First-principles data

triclinic calcium cobalt vanadium oxide CaCo3V4O12 (space group P1) by r2SCAN+U -> rms displacement along one axis at 0 K (Ca) 0.051 Å, rms displacement along one axis at 0 K (Co) 0.049 Å, rms displacement along one axis at 0 K (V) 0.037 Å, rms displacement along one axis at 0 K (O) 0.055 Å
orthorhombic V3CP (space group Cmcm) by r2SCAN -> rms displacement along one axis at 0 K (V) 0.039 Å, rms displacement along one axis at 0 K (C) 0.051 Å, rms displacement along one axis at 0 K (P) 0.043 Å
rhombohedral bismuth aluminum oxide BiAlO3 (space group R-3) by r2SCAN+rVV10 -> rms displacement along one axis at 0 K (Bi) 0.031 Å, rms displacement along one axis at 0 K (Al) 0.044 Å, rms displacement along one axis at 0 K (O) 0.055 Å
monoclinic CoY2GeO6 (space group P21/c) by r2SCAN+U -> rms displacement along one axis at 0 K (Y) 0.035 Å, rms displacement along one axis at 0 K (Co) 0.039 Å, rms displacement along one axis at 0 K (Ge) 0.033 Å, rms displacement along one axis at 0 K (O) 0.054 Å
PbCu(SO4)(OH)2 (space group P21/m) by r2SCAN+rVV10 -> rms displacement along one axis at 0 K (Pb) 0.040 Å, rms displacement along one axis at 0 K (Cu) 0.044 Å, rms displacement along one axis at 0 K (H) 0.126 Å, rms displacement along one axis at 0 K (S) 0.044 Å, rms displacement along one axis at 0 K (O) 0.064 Å
orthorhombic cesium manganese tin telluride Cs2MnSnTe4 (space group Fddd) by r2SCAN+rVV10 -> rms displacement along one axis at 0 K (Cs) 0.055 Å, rms displacement along one axis at 0 K (Mn) 0.055 Å, rms displacement along one axis at 0 K (Sn) 0.043 Å, rms displacement along one axis at 0 K (Te) 0.048 Å
monoclinic rubidium bisulfate (space group P21/c) by r2SCAN -> rms displacement along one axis at 0 K (Rb) 0.055 Å, rms displacement along one axis at 0 K (H) 0.128 Å, rms displacement along one axis at 0 K (S) 0.052 Å, rms displacement along one axis at 0 K (O) 0.077 Å
tetragonal AgBaSeF (space group P4/nmm) by r2SCAN -> rms displacement along one axis at 0 K (Ag) 0.053 Å, rms displacement along one axis at 0 K (Ba) 0.039 Å, rms displacement along one axis at 0 K (Se) 0.045 Å, rms displacement along one axis at 0 K (F) 0.066 Å
rhombohedral Sr6CdZrB6O18 (space group R-3) by r2SCAN -> rms displacement along one axis at 0 K (Sr) 0.042 Å, rms displacement along one axis at 0 K (Cd) 0.038 Å, rms displacement along one axis at 0 K (Zr) 0.033 Å, rms displacement along one axis at 0 K (B) 0.054 Å, rms displacement along one axis at 0 K (O) 0.061 Å
rhombohedral La3O3S (space group R-3) by r2SCAN -> rms displacement along one axis at 0 K (La) 0.033 Å, rms displacement along one axis at 0 K (O) 0.060 Å, rms displacement along one axis at 0 K (S) 0.052 Å
orthorhombic cesium europium bromide (space group Pnma) by r2SCAN+rVV10 -> rms displacement along one axis at 0 K (Cs) 0.058 Å, rms displacement along one axis at 0 K (Eu) 0.042 Å, rms displacement along one axis at 0 K (Br) 0.062 Å
hexagonal Tb2OSeF2 (space group P63/m) by r2SCAN -> rms displacement along one axis at 0 K (Tb) 0.031 Å, rms displacement along one axis at 0 K (O) 0.052 Å, rms displacement along one axis at 0 K (Se) 0.040 Å, rms displacement along one axis at 0 K (F) 0.058 Å
Cu4MnSi2S7 (space group C2) by r2SCAN -> rms displacement along one axis at 0 K (Cu) 0.053 Å, rms displacement along one axis at 0 K (Mn) 0.052 Å, rms displacement along one axis at 0 K (Si) 0.048 Å, rms displacement along one axis at 0 K (S) 0.050 Å
Cr2S3 (space group P21/m) by r2SCAN -> rms displacement along one axis at 0 K (Cr) 0.042 Å, rms displacement along one axis at 0 K (S) 0.048 Å
MgAlF5·2H2O (space group Imma) by r2SCAN -> rms displacement along one axis at 0 K (Mg) 0.052 Å, rms displacement along one axis at 0 K (Al) 0.044 Å, rms displacement along one axis at 0 K (O) 0.074 Å, rms displacement along one axis at 0 K (H) 0.152 Å, rms displacement along one axis at 0 K (F) 0.060 Å
BaV2(P2O7)2 (space group P-1) by r2SCAN+U -> rms displacement along one axis at 0 K (Ba) 0.042 Å, rms displacement along one axis at 0 K (V) 0.038 Å, rms displacement along one axis at 0 K (P) 0.040 Å, rms displacement along one axis at 0 K (O) 0.058 Å
zinc-blende gallium(III) arsenide (space group F-43m) by r2SCAN -> rms displacement along one axis at 0 K (Ga) 0.043 Å, rms displacement along one axis at 0 K (As) 0.040 Å
hexagonal Fe2Ba3TeO9 (space group P63mc) by r2SCAN+U -> rms displacement along one axis at 0 K (Ba) 0.036 Å, rms displacement along one axis at 0 K (Fe) 0.039 Å, rms displacement along one axis at 0 K (Te) 0.029 Å, rms displacement along one axis at 0 K (O) 0.060 Å
chalcopyrite CdGeP2 (space group I-42d) by r2SCAN -> rms displacement along one axis at 0 K (Cd) 0.044 Å, rms displacement along one axis at 0 K (Ge) 0.041 Å, rms displacement along one axis at 0 K (P) 0.049 Å
orthorhombic strontium manganese aluminum oxide Sr2MnAlO5 (space group Ima2) by r2SCAN+U -> rms displacement along one axis at 0 K (Sr) 0.039 Å, rms displacement along one axis at 0 K (Mn) 0.040 Å, rms displacement along one axis at 0 K (Al) 0.043 Å, rms displacement along one axis at 0 K (O) 0.058 Å
rhombohedral rubidium hexabromouranate(V) (space group R-3) by r2SCAN+rVV10 -> rms displacement along one axis at 0 K (Rb) 0.071 Å, rms displacement along one axis at 0 K (U) 0.035 Å, rms displacement along one axis at 0 K (Br) 0.057 Å
layered LiCoO2 (space group R-3m) by r2SCAN+U -> rms displacement along one axis at 0 K (Li) 0.085 Å, rms displacement along one axis at 0 K (Co) 0.032 Å, rms displacement along one axis at 0 K (O) 0.048 Å
white tin (tin) by r2SCAN -> rms displacement along one axis at 0 K (Sn) 0.046 Å
monoclinic AgGeTeO6 (space group C2/c) by r2SCAN -> rms displacement along one axis at 0 K (Ag) 0.037 Å, rms displacement along one axis at 0 K (Ge) 0.035 Å, rms displacement along one axis at 0 K (Te) 0.029 Å, rms displacement along one axis at 0 K (O) 0.054 Å
ilmenite nickel titanium oxide (space group R-3) by r2SCAN+U -> rms displacement along one axis at 0 K (Ni) 0.039 Å, rms displacement along one axis at 0 K (Ti) 0.038 Å, rms displacement along one axis at 0 K (O) 0.052 Å
Mg2NiO3 (space group P-3m1) by r2SCAN+U -> rms displacement along one axis at 0 K (Mg) 0.047 Å, rms displacement along one axis at 0 K (Ni) 0.037 Å, rms displacement along one axis at 0 K (O) 0.051 Å
orthorhombic magnesium tin silicide Mg6Sn2Si (space group Immm) by r2SCAN -> rms displacement along one axis at 0 K (Mg) 0.062 Å, rms displacement along one axis at 0 K (Sn) 0.039 Å, rms displacement along one axis at 0 K (Si) 0.054 Å
rhombohedral yttrium indium selenide YInSe2 (space group R3m) by r2SCAN+rVV10 -> rms displacement along one axis at 0 K (Y) 0.042 Å, rms displacement along one axis at 0 K (In) 0.062 Å, rms displacement along one axis at 0 K (Se) 0.045 Å
orthorhombic silver aluminum oxide by r2SCAN -> rms displacement along one axis at 0 K (Ag) 0.048 Å, rms displacement along one axis at 0 K (Al) 0.045 Å, rms displacement along one axis at 0 K (O) 0.058 Å
tetragonal strontium gallium oxide Sr3Ga2O6 (space group I4/mmm) by r2SCAN -> rms displacement along one axis at 0 K (Sr) 0.038 Å, rms displacement along one axis at 0 K (Ga) 0.035 Å, rms displacement along one axis at 0 K (O) 0.059 Å
hexagonal barium zinc silicide BaZnSi (space group P63/mmc) by r2SCAN -> rms displacement along one axis at 0 K (Ba) 0.041 Å, rms displacement along one axis at 0 K (Zn) 0.047 Å, rms displacement along one axis at 0 K (Si) 0.056 Å
rhombohedral YSiO (space group R-3m) by r2SCAN -> rms displacement along one axis at 0 K (Y) 0.036 Å, rms displacement along one axis at 0 K (Si) 0.049 Å, rms displacement along one axis at 0 K (O) 0.055 Å